Computed values

Crystal; Space group; System; Theory; Result
Co1 H6 Lu1; No. 166; biaxially strained by +1.5% in the (0001) plane; r2SCAN; "lowest zone-centre optic mode frequency (negative when imaginary) 56.37 cm-1; average high-frequency dielectric constant 7.252; directionally averaged long-wavelength refractive index 2.693; optical anisotropy Δn (ne − no) 0.134"
Cd2 Pb2 S3 Se1; No. 166; -; PBEsol; lowest zone-centre optic mode frequency (negative when imaginary) 47.48 cm-1
As1 Cd1 I1 Sr1; No. 166; ε_biax = +2% in the (0001) plane, all other strains zero; HSE06+D3(BJ); lowest zone-centre optic mode frequency (negative when imaginary) 30.45 cm-1
Pb2CuZnO4; P4/mmm; -; SevenNet-l3i5 (machine-learned potential); lowest zone-centre optic mode frequency (negative when imaginary) -117.0 cm-1
TlSbF6 (thallium hexafluoroantimonate); No. 166; +3% shear, axes [1-100] and [11-20]; PBEsol; "lowest zone-centre optic mode frequency (negative when imaginary) -31.08 cm-1; average high-frequency dielectric constant 2.464; directionally averaged long-wavelength refractive index 1.570"
Cl6 Hf1 Hg1; No. 148; uniaxial strain ε = +4.5% along [0001]; r2SCAN; "lowest zone-centre optic mode frequency (negative when imaginary) 44.49 cm-1; average high-frequency dielectric constant 4.083; directionally averaged long-wavelength refractive index 2.021; optical anisotropy Δn (ne − no) 0.086"
Ba3 O8 Sb2; No. 166; -; PET-OMat-S (machine-learned potential); lowest zone-centre optic mode frequency (negative when imaginary) -56.43 cm-1
Na2 O4 Rb1 Sb1; No. 121; biaxially strained by +3% in the (001) plane; r2SCAN+D3(BJ); "lowest zone-centre optic mode frequency (negative when imaginary) 100.1 cm-1; average high-frequency dielectric constant 2.714; directionally averaged long-wavelength refractive index 1.647; optical anisotropy Δn (ne − no) 0.015"
Ga2 Mg1 N4 Sn1; No. 121; -; PBEsol; lowest zone-centre optic mode frequency (negative when imaginary) 169.8 cm-1
C1 Ga1 Hf1 Mo1; No. 164; -; PET-OMAD-S (machine-learned potential); lowest zone-centre optic mode frequency (negative when imaginary) 66.83 cm-1
SrIrRhS6; P312; -; PBEsol; lowest zone-centre optic mode frequency (negative when imaginary) -69.80 cm-1
Ag2 Tl1; No. 8; -; r2SCAN; lowest zone-centre optic mode frequency (negative when imaginary) 18.73 cm-1
V3 W2; No. 69; at the lattice parameters of Ta2V3; MACE-MPA-0 (machine-learned potential); lowest zone-centre optic mode frequency (negative when imaginary) 91.48 cm-1
Mg2 Pb1 Sc1; No. 123; -; rVV10; lowest zone-centre optic mode frequency (negative when imaginary) 117.4 cm-1
Al2 O1 Y4; No. 139; -; HSE06; lowest zone-centre optic mode frequency (negative when imaginary) 72.06 cm-1
Al3 Co1 Pt2; No. 123; uniaxial [110] strain of +1.5%, laterally clamped; HISS; lowest zone-centre optic mode frequency (negative when imaginary) 48.68 cm-1
TaAu; P4/nmm; -1.2% uniaxial strain along [100]; r2SCAN; lowest zone-centre optic mode frequency (negative when imaginary) 46.00 cm-1
Ba1 Ge3 Pd1; No. 107; uniaxial strain ε = -1% along [110]; r2SCAN; lowest zone-centre optic mode frequency (negative when imaginary) 98.67 cm-1
Cu1 Pb1 Rh2; No. 225; -; LDA+SOC; lowest zone-centre optic mode frequency (negative when imaginary) 154.1 cm-1
cubic BaFeO3; Pm-3m; at 1.5 GPa; r2SCAN; lowest zone-centre optic mode frequency (negative when imaginary) 95.67 cm-1
Pt1 Ta7; No. 139; -; MACE-MPA-0 (machine-learned potential); lowest zone-centre optic mode frequency (negative when imaginary) 86.60 cm-1
Al1 Ru3 Ti2; No. 123; biaxially strained by +1.2% in the (001) plane; PBEsol; lowest zone-centre optic mode frequency (negative when imaginary) 111.6 cm-1
2H-Si0.5Ge0.5; -; under 4 GPa; GFN1-xTB (tight binding); lowest zone-centre optic mode frequency (negative when imaginary) 54.47 cm-1
Br6 Mo1 Na2; No. 148; -; rVV10; lowest zone-centre optic mode frequency (negative when imaginary) 31.72 cm-1